{"compound": "ZnSiO3 (zinc metasilicate)", "space_group": "R3m, rhombohedral", "system": "(11-20)-oriented surface, film 7.8 angstroms in thickness", "method": "optPBE-vdW", "conduction band minimum below the vacuum level [eV]": 4.42}
{"compound": "Pd3InSn2(110) surface", "space_group": "Cmcm, orthorhombic", "system": "film 12.2 angstroms in thickness", "method": "PET-OMAD-S (machine-learned potential)", "γ_surf [J/m²]": 1.05}
{"compound": "Ga4AlP3As2", "space_group": "R3m", "system": "(11-20) surface, 3.9 Å film", "method": "LDA", "ionization energy [eV]": 5.72}
{"compound": "Cu2ZnGaTe4", "space_group": "I-42m", "system": "neutral Cu vacancy, 32-atom cell", "method": "r²SCAN+SOC", "electronic DOS in a window of about ±0.4 eV centered on the Fermi energy [states/eV per atom]": 0.474}